According to DFT-r2SCAN, phase Egg (AlSiO₃(OH)) has an elastic modulus c46 of -26.5 GPa.
According to r2SCAN+rVV10, Ge₅Te₆ [C2/m, No. 12] has an elastic modulus c44 of 20.8 GPa, an elastic modulus c55 of 23.3 GPa, an elastic modulus c66 of 17.5 GPa, an elastic modulus c15 of -10.5 GPa, an elastic modulus c25 of 1.8 GPa and an elastic modulus c35 of -5.5 GPa.